Formula & Space group & Case & Theory & Remark & Result \\
\hline
monoclinic TaLuO$_{4}$ & P2/c, monoclinic & - & CAM-B3LYP & doubtful: the result may owe much to the strain of another method's geometry & theoretical widest gap near the Fermi level 9.206 eV; theoretical gap between filled and empty levels 9.206 eV \\
ZrGeO4 & I41/a & B substituting for Ge, 1 in 8 & HSE06 & doubtful: it includes the strain energy of another functional's geometry & substitution energy 2.32 eV \\
trigonal VHf$_{2}$Ba$_{3}$O$_{9}$ & P-3m1, trigonal & - & LDA & - & spin polarisation near the Fermi level 90.08 %; largest spin moment on one atom 0.889 μB \\
orthorhombic AlGa$_{2}$N$_{2}$As & Imm2, orthorhombic & In$_{\mathrm{Al}}$, 1 in every 5 substituted & HSE06 & - & density of states within about 0.4 eV of the Fermi level 0.048 states/eV per atom \\
monoclinic In$_{2}$Ca$_{5}$ & C2/c, monoclinic & - & HISS & - & density of states within about 0.4 eV of the Fermi level 0.427 states/eV per atom \\
orthorhombic ZnAl$_{5}$Y$_{4}$ & Amm2, orthorhombic & - & HSE06 & doubtful: it includes the strain energy of another functional's geometry & formation energy -0.52 eV/atom \\
URuB4 & Cmmm & (010) surface, 14.0 Å film & PBEsol & - & surface energy 3.19 J/m2 \\
monoclinic Sn$_{2}$Pb$_{2}$SeTe$_{3}$ & Cm, monoclinic & - & PBEsol & - & onset of strong absorption (10 per μm) 0.863 eV; reflectance at 589 nm 73.29 %; refractive index at 589 nm 4.337; extinction coefficient at 589 nm 6.038; refractive index at 193 nm 1.265; extinction coefficient at 193 nm 1.779 \\